Calculated properties

formula	case	functional	remark	ΔE_rxn (separated reactants → adsorbed products) [eV]
amorphous HfO2 with 6.7 OH/nm²	reaction Hf(NMe2)4 → HfC8H24N4(H)* (in which the surface's O-H bond parts, with what it took from the surface in brackets; Hf(NMe2)4 = tetrakis(dimethylamido)hafnium) at a full inhibitor layer of p-toluidine (bound by toluidine + OH* → C7H8N* + H2O; 4.2 per nm²), 1.19 nm² cell	optB88-vdW//r2SCAN+rVV10	not checked against measurements; a product has no bond to the surface, and might desorb; one patch of a glass that a learned potential made; other bonds change too	0.20